SrZnGe2 (strontium zinc germanide) (Cmcm, #63); r2SCAN; interband ε2 (0.5 eV): 39; interband ε2 (0.75 eV): 39; interband ε2 (1 eV): 26; interband ε2 (1.25 eV): 17; interband ε2 (1.5 eV): 12; interband ε2 (2 eV): 11
Ta2Ni5 intermetallic (Ibam, #72); r2SCAN; energy of formation: -0.25 eV per atom
Ta3AsS3 (P63/m); r2SCAN; energy of formation: -0.99 eV per atom
YPt4In6 intermetallic (I-42m, #121); r2SCAN; field gradient Vzz (Y): 8.56 ×10²¹ V/m²; field gradient's asymmetry (Y): 0.00
YScGa2 intermetallic (Amm2, #38); r2SCAN; energy of formation: -0.70 eV per atom
BaCa2LaNi intermetallic (P4/mmm, #123); r2SCAN; nearest neighbours (La–Ni): 2.67 Å; nearest neighbours (Ca–Ni): 2.95 Å; nearest neighbours (Ba–Ca): 3.98 Å
Cr2ZrTaO8 (chromium zirconium tantalum oxide) (Cmmm, #65); r2SCAN+U; elastic constant (C11): 501 GPa; elastic constant (C12): 24.8 GPa; elastic constant (C13): 118 GPa; elastic constant (C22): 437 GPa; elastic constant (C23): 174 GPa; elastic constant (C33): 498 GPa
Ti4MnPd15 intermetallic (P4/mmm, #123); r2SCAN; electrons per atom (filled shells, Ti 3d): 2.6; band centre from the Fermi level (filled shells, Ti 3d): -2.64 eV; electrons per atom (filled shells, Mn 3d): 5.4; band centre from the Fermi level (filled shells, Mn 3d): -3.01 eV; electrons per atom (filled shells, Pd 4d): 9.3; band centre from the Fermi level (filled shells, Pd 4d): -3.14 eV